Computed values

| Compound | Space group | Case | Functional | Remark | Result |
|---|---|---|---|---|---|
| a-In–Ga–Zn–O with cation ratio In:Ga:Zn = 3:2:1 | - | In atom (bonded to 5 O at 2.03 to 2.36 Å), no defects, quench #1 | r2SCAN meta-GGA | such values missed their lab check, which had only other elements; a learned potential made the glass | ¹¹⁵In quadrupole coupling C_Q (eQV_zz/h) -384 MHz; electric field gradient asymmetry parameter 0.17 |
| gaseous HfH2Cl⁻ | - | singlet, anion of: chlorodihydridohafnium | ωB97X-D3(BJ) | - | r(Hf-H) (center to ligand) 1.941 Å; distance between Hf and Cl 2.407 Å; Cl–Hf–H valence angle 134 degrees; H–Hf–H interatomic angle 92 degrees |
| the aqueous cleavage of the Si-O bond of Si(OSiH3)2(NH2)-OSiH3 (a cluster model of silicon oxynitride) by acid hydrolysis with H3O⁺ | - | 3 further explicit waters, etchant at 1 mol/L, associative path | LC-ωPBE-D3(BJ)/SMD//B3LYP-D4 | this method missed its lab check; the change with temperature is unreliable | log10(k$_{Eyring}$/s⁻¹) per bond at 80 °C with 1 mol/L etchant 6.7; log10(k$_{Eyring}$/s⁻¹) per bond at 160 °C with 1 mol/L etchant 5.9 |
| c-elemental silicon | - | sulfur on a lattice site, charge +1, spin 1/2, about C3v symmetry, nucleus: S with 4 Si at 2.42 to 2.46 Å, part of the defect, 2.45 Å from the atom with the most spin | PBEsol on HSE06 geometries | the isotropic part lacks core polarization | isotropic ³³S hyperfine constant 262 MHz; anisotropic ³³S hyperfine parameter b (A∥ = a + 2b) 0.12 MHz |
| single interstitial Cu atom in a-La$_2$Hf$_2$O$_7$ | - | charge state q = 0, arithmetic mean over cells | r2SCAN+rVV10 on r2SCAN geometries | not checked against measurements; a learned potential made the glass; charge or spin leaves the guest in some cells | barrier to diffuse 10 Å from its lowest-energy site 1.44 eV |
| hydroxyl-terminated monoclinic HfO$_2$($\bar{1}$11) with 2.3 terminal and 2.3 bridged OH per nm² | - | loss peak (mostly the O-H stretch of hydrogen-bonded OH bonded to two Hf; the lower in wavenumber of 2 such) in the infrared difference spectrum (after less before, reacting groups only, field normal to the surface, 20 cm-1 line width) of the step (O)2HfCl2* + H2O → (O)2HfCl(OH)* + HCl (earlier: HfCl4 binds at O-H and loses Cl as HCl, then the grafted group loses Cl as HCl to another O-H), 1.3 nm² supercell | r2SCAN+rVV10 | not checked against measurements; the product may have lower forms | IR intensity loss per cell (equivalent single line of the same peak height) 26 km/mol |
| amorphous Al$_2$O$_3$ film surface with an areal OH density of 7.2/nm² | - | Mo(C6H6)2 adsorbed on a full inhibitor layer of bis(dimethylamino)dimethylsilane (bound by SiMe2(NMe2)2 + H* → SiC4H12N* + C2H7N; 1.8 per nm²), less one molecule per cell,, 1.11 nm² surface unit cell | transition-state theory on optB88-vdW//r2SCAN+rVV10 | not checked against measurements; a structure isn't fully relaxed; one patch of a glass that a learned potential made; the slab has a lower form; with estimated vibrations | activation energy of non-dissociative desorption at 250 °C (Arrhenius) 1.12 eV; log10(k$_{des}$/s⁻¹) for molecular desorption at 150 °C 3.1; log10(k$_{des}$/s⁻¹) for molecular desorption at 250 °C 5.7; log10(k$_{des}$/s⁻¹) for molecular desorption at 350 °C 7.4 |
| aqueous equilibrium [Co(SO4)(H2O)5] + SO4²⁻ ⇌ [Co(SO4)2(H2O)4]²⁻ + H2O | - | ligand, in any protonation state: sulfate | LC-ωPBE-D3(BJ)/SMD//B3LYP-D4 with no outer waters | the same calculation in ωB97M-V/SMD missed its lab check; the method's mean absolute error on like measurements is 8.8 log units | lg K for complex formation at 25 °C 6.9 |
| EtSH adsorbed on bare AlN(10-10) | - | coverage 1.08 per nm², reacted: split into C2H5S (on Al) and H (on N), 1 S-H bond opened | r2SCAN+rVV10 | not checked against measurements; other products may be lower | ΔE$_{ads}$, reactive, from the gas phase (exothermic < 0) -3.11 eV |
| gaseous PtF6⁺ | - | quartet, cation of: platinum hexafluoride | B2GP-PLYP-D3(BJ)//ωB97X-D3(BJ) | the doublet is spin-contaminated, so the true gap may differ much | doublet-state electronic energy with respect to the quartet state 0.25 eV |
| wurtzite AlN with Hf on 6.25% of the cation sites and compensating vacancies on 2.08% of the cation sites | - | (0001) film at -1% biaxial strain, one quasi-random Al44Hf3N48 cell | DFT-LDA | not checked against measurements | unit-cell edge length a 3.091 Å; c-axis lattice constant 4.997 Å |
| gas-phase bond fission of AlH$_2$(NH$_3$) yielding AlH(NH$_3$) + H | - | - | B2GP-PLYP-D3(BJ)//ωB97X-D3(BJ) | not checked against measurements | BDE at 0 K 2.50 eV |
| the gas-phase reaction GaH2(NHtBu) → GaH + tBuNH2 | - | - | ωB97M(2)//PBE0-D3(BJ) | not checked against measurements | single-step enthalpy barrier at 298 K 252.0 kJ/mol |
| tetragonal P4mm PbZr$_{0.5}$Ti$_{0.5}$O$_3$(001) ferroelectric capacitor with Cu(001) electrodes under short-circuit boundary conditions | - | 17 cation planes thick, ending in (Zr,Ti)O2, ordered alloy, fcc Cu strained to fit the film, abrupt single-domain model, planes counted from the interface that the polarization points away from | r2SCAN+rVV10 | not checked against measurements | average Bader charge of the cations in cation plane 7 2.47 e; average Bader charge of the cations in cation plane 8 1.40 e; average Bader charge of the cations in cation plane 9 2.47 e; average Bader charge of the cations in cation plane 10 1.40 e; average Bader charge of the cations in cation plane 11 2.47 e; average Bader charge of the cations in cation plane 12 1.40 e |
| a single Ru adatom at a close-packed step of fcc Co(100) | - | - | RPBE | the adatom is metastable, as it's lower once it enters or rearranges the surface | first-neighbor distance to Co at the foot of the step 2.46 Å; atoms-in-molecules (Bader) charge at the step foot -0.20 e; magnitude of the Hirshfeld spin moment at the step's foot 1.89 Bohr magnetons |
| pair of neutral He and Ge atoms in vacuum | - | lowest-energy electronic solution found, head-on encounter, energy as E$_{CM}$ | scalar-relativistic MP2 | not checked against measurements | r$_{min}$ at 1 eV 1.643 Å; r$_{min}$ at 3 eV 1.340 Å; r$_{min}$ at 10 eV 1.052 Å; r$_{min}$ at 30 eV 0.819 Å; r$_{min}$ at 100 eV 0.579 Å; r$_{min}$ at 300 eV 0.381 Å |
| IGZO | R3m, No. 160 | O vacancy, ordered structural model, O site with 1 Zn and 3 In nearest neighbors, q = +2 | DFT (PBEsol) | its small supercell probably lowers the symmetry; a lower structure may have been missed; this charge state may not be the stable one | distance from the vacancy to the nearest Zn atom 2.29 Å; distance from the vacancy site to its 2 nearest In neighbors 2.40 Å; separation between the vacant lattice site and its 3rd nearest indium atom 2.42 Å |
| wurtzite AlN doped with 50% Lu on the cation sites | - | 0 GPa, Al$_{24}$Lu$_{24}$N$_{48}$ quasirandom supercell, single configuration | r2SCAN meta-GGA | - | clamped static relative permittivity perpendicular to the c axis 10.32; ε$_{33}$^S (static) 13.89 |
| H at an interstitial site in amorphous In-Ga-Zn oxide (In:Ga:Zn = 2:1:1 at. ratio) | - | mean over samples | HSE06 hybrid DFT | a learned potential made the glass; the activation energy is too high, to judge by measurements | E$_m$ (long-range, from the deepest site), q = +1 1.36 eV |
| reconstructed clean β-Ga$_2$O$_3$(010) surface after adsorption of 20.4 H/nm² | - | reaction 1/2 H2(g) → H(surface), surface unit cell of 1.37 nm² | rev-vdW-DF2//r2SCAN+rVV10 | not checked against measurements; a rebuilt layer, which a real surface needn't reach | mean differential reaction energy over the range from zero to this coverage -0.19 eV; mean ΔE$_{rxn}$ from 14.6 nm⁻² up to this coverage 0.21 eV |
| defect complex of Al_In and H near the interface of amorphous Al$_2$O$_3$ on amorphous In$_3$GaZn$_2$O$_8$ | - | a-In$_3$GaZn$_2$O$_8$ side of interface 1, d = 2.3 Å | r2SCAN meta-GGA | one site in one model; one charge is only metastable; the same calculation in HSE06 missed its lab check | thermodynamic transition level ε(+1/0) relative to the valence band maximum of amorphous In$_3$GaZn$_2$O$_8$ 4.83 eV; thermodynamic transition level ε(+1/-1) relative to the valence band maximum of amorphous In$_3$GaZn$_2$O$_8$ 2.22 eV |
| cubic diamond (carbon) | - | magnesium interstitial defect, at the chemical-potential limit giving the lowest formation energy, Δμ(Mg) = -0.03 eV (elemental reference) | r2SCAN with HSE06 band edges | a lower state may be missing; an unsure finite-size correction; not checked against measurements | formation energy (charge +2, Fermi level at VBM) 12.70 eV |
| gas-phase reaction Ir(Me-amd)(CO)2 + NH3 → Ir(NH2)(CO)2 + HMe-amd | - | Me-amd: N,N'-dimethylacetamidinato | r2SCAN-D4//PBE0-D3(BJ) | not checked against measurements | reaction enthalpy ΔH$_r$ at T = 298 K 111.1 kJ/mol |
| clean Mo(110) | - | reaction [C4H9O3P]H* + MoO2Cl2 → [C4H9O3P]MoO2Cl* + HCl at a full inhibitor layer of butylphosphonic acid (bound by BuPO3H2 → PC4H10O3* + ½ H2; 5.9 per nm²), less one molecule per cell,, 1.54 nm² surface unit cell | optB88-vdW//r2SCAN+rVV10 | not checked against measurements; from a constrained structure, not a true saddle; the reference layer relaxed to a lower form | transition-state energy referenced to the reactants at infinite separation 1.15 eV |